compound & space group & case & method & remark & result \\
\hline
organosilicate glass (SiCOH) with CH2 as a quarter of its bridges (modelled as Si32C16O48H32) & - & one Ar atom, at one cell's lowest site, centred 2.75 Å from the nearest atom of the undisturbed glass, closest contact Ar to H 2.85 Å & rev-vdW-DF2 on r2SCAN+rVV10 geometries & not checked against measurements; the glass is a bond-switching model & solution energy (from the free gas, negative if bound) -0.22 eV \\
sp²-bonded amorphous BN & - & one Kr atom, lowest-energy interstitial site of one cell, centre 2.76 Å from the nearest pristine host atom, shortest contact with the host Kr···N 3.01 Å & rev-vdW-DF2 on r2SCAN+rVV10 geometries & not checked against measurements; the glass is a bond-switching model & solution energy (from the free gas, negative if bound) 0.32 eV \\
an extra Mg atom in hydrogenated amorphous silicon carbide (SiC:H) with 42% H & - & charge +1, Fermi level at mid-gap, mean over cells' lowest sites & DD-PBE0 on r2SCAN geometries & not checked against measurements; the glass is a bond-switching model; charge or spin leaves the guest in some cells & solution energy (against a free Mg atom) 0.65 eV \\
PSG with a 1:8 P:Si atomic ratio (modeled as Si32P4O74) & - & one HCl molecule, lowest-energy interstitial site of one cell, centre 3.03 Å from the nearest pristine host atom, shortest contact with the host H···O 1.78 Å & rev-vdW-DF2 on r2SCAN+rVV10 geometries & not checked against measurements; the glass is a bond-switching model; for the intact gas, which may also react with the glass & solution energy (from the free gas, negative if bound) -0.43 eV \\
excess Cu atom in non-crystalline TaB2 & - & relaxed from the largest voids, site-averaged & PBEsol on r2SCAN geometries & not checked against measurements; a learned potential made the glass & solution energy (against bulk Cu) 0.37 eV \\
cubic nickel monoaluminide (NiAl) & Pm-3m & rhodium-for-nickel substitution (RhNi) & r2SCAN & not checked against measurements & solution energy (against bulk Rh and bulk Ni) -0.71 eV \\
glassy SiO2 & - & one CO2 molecule, lowest-energy interstitial site of one cell, centre 3.09 Å from the nearest pristine host atom, shortest contact with the host C···O 3.06 Å & r2SCAN+rVV10 & not checked against measurements; a learned potential made the glass & solution energy (from the free gas, negative if bound) -0.47 eV; zero-point correction to the solution energy 0.02 eV \\
hexagonal pentatitanium trisilicide (Ti5Si3) & P6_3/mcm & tin-for-silicon substitution (SnSi), chemical potentials bounded by the elemental phases or spontaneous vacancy formation, competing compounds not considered & optB86b-vdW on r2SCAN geometries & not checked against measurements & solution energy (Ti-rich, Sn from bulk Sn) -0.61 eV; solution energy (Si-rich, Sn from bulk Sn) 1.45 eV \\
tetragonal copper dialuminide (CuAl2) & I4/mcm & lithium-for-copper substitution (LiCu), chemical potentials bounded by the elemental phases or spontaneous vacancy formation, competing compounds not considered & optB86b-vdW on r2SCAN geometries & not checked against measurements & solution energy (Cu-rich, Li from bulk Li) 0.56 eV; solution energy (Al-rich, Li from bulk Li) 0.08 eV \\
excess Ru atom in non-crystalline Ta2O5 & - & charge -1, Fermi level at the gap centre, ⟨lowest-energy site⟩ averaged over the simulation cells & PBEsol on r2SCAN geometries & not checked against measurements; a learned potential made the glass; charge or spin leaves the guest in some cells; this method may prefer other sites & solution energy (against bulk Ru) 4.28 eV; solution energy (against a free Ru atom) -3.48 eV \\
excess Cu atom in BPSG with B:P:Si = 3:2:14 & - & charge +1, Fermi level at the gap centre, ⟨lowest-energy site⟩ averaged over the simulation cells & HSE06 on r2SCAN geometries & not checked against measurements; the glass is a bond-switching model & solution energy (against a free Cu atom) -2.54 eV \\
cubic scandium trialuminide (Al3Sc) & Pm-3m & phosphorus at an interstitial site (P_i), most stable site, P next to 5 Al and 4 Sc, host Al displaced off the lattice sites, P taken from P2 gas & r2SCAN+rVV10 on rescaled r2SCAN geometries & not checked against measurements & solution energy (without zero-point energy) 0.76 eV; solution energy (with zero-point energy from r2SCAN) 0.79 eV \\
cubic hafnium(III) nitride (HfN) & Fm-3m & fluorine at an interstitial site (F_i), F incorporated from HF with loss of H2, at its preferred site coordinated to 4 Hf and 4 N & r2SCAN & not checked against measurements & solution energy (without zero-point energy) 2.86 eV; solution energy (with zero-point energy) 2.86 eV \\
Zr & P63/mmc & O trapped at a vacancy, O next to 5 Zr, including the vacancy's formation, O taken from O2 gas & r2SCAN+rVV10 on rescaled r2SCAN geometries & not checked against measurements; a site further from the vacancy may bind it more & solution energy (without zero-point energy) -3.75 eV; solution energy (with zero-point energy from r2SCAN) -3.73 eV \\
excess Ru atom in non-crystalline Si2N2O & - & charge +1, Fermi level at the gap centre, ⟨lowest-energy site⟩ averaged over the simulation cells & PBEsol on r2SCAN geometries & not checked against measurements; a learned potential made the glass; the guest binds to a flaw of the glass in some cells; the glass settled further in some cells & solution energy (against bulk Ru) 3.67 eV; solution energy (against a free Ru atom) -4.10 eV \\
an extra Au atom in amorphous W4N & - & relaxed from the largest voids, mean over sites & RPBE on r2SCAN geometries & not checked against measurements; a learned potential made the glass & solution energy (against bulk Au) 1.22 eV \\
excess Ru atom in non-crystalline Si4O5N2 & - & q = 0, average of the lowest-energy sites of the cells & PBEsol on r2SCAN geometries & not checked against measurements; a learned potential made the glass & solution energy (against bulk Ru) 3.58 eV; solution energy (against a free Ru atom) -4.19 eV \\
NiSi & Pnma & Ga on Si's site & r2SCAN & not checked against measurements & solution energy (against bulk Ga and bulk Si) 0.15 eV \\
SiO2 glass with six Si atoms per OH group (represented by Si36O75H6) & - & one Xe atom, lowest-energy interstitial site of one cell, centre 3.49 Å from the nearest pristine host atom, shortest contact with the host Xe···O 3.56 Å & rev-vdW-DF2 on r2SCAN+rVV10 geometries & not checked against measurements; the glass is a bond-switching model & solution energy (from the free gas, negative if bound) -0.38 eV \\
excess Na atom in non-crystalline InGaZnO4 & - & charge +1, Fermi level at the gap centre, ⟨lowest-energy site⟩ averaged over the simulation cells & HSE06 on r2SCAN geometries & not checked against measurements; a learned potential made the glass & solution energy (against a free Na atom) -3.88 eV \\
RhSi & Pnma & H trapped at a vacancy of Si, H next to 3 Rh, including the vacancy's formation, H taken from H2 gas, removed Si referred to the pure element & RPBE on rescaled r2SCAN geometries & not checked against measurements & solution energy (without zero-point energy) 2.55 eV; solution energy (with zero-point energy from r2SCAN) 2.58 eV \\
extra Mo atom in OSG (SiCOH) with a CH3:Si ratio of 1:3 & - & charge +1, Fermi level at the gap centre, ⟨lowest-energy site⟩ averaged over the simulation cells & DD-PBE0 on r2SCAN geometries & not checked against measurements; the glass is a bond-switching model & solution energy (against a free Mo atom) -1.58 eV \\
excess Mo atom in non-crystalline Nb2O5 & - & charge +2, Fermi level at the gap centre, ⟨lowest-energy site⟩ averaged over the simulation cells & HSE06 on r2SCAN geometries & not checked against measurements; a learned potential made the glass & solution energy (against a free Mo atom) -7.21 eV \\
glassy Al3O3N & - & one He atom, lowest-energy interstitial site of one cell, centre 2.26 Å from the nearest pristine host atom, shortest contact with the host He···O 2.35 Å & r2SCAN on r2SCAN+rVV10 geometries & not checked against measurements; a learned potential made the glass & solution energy (from the free gas, negative if bound) 0.39 eV \\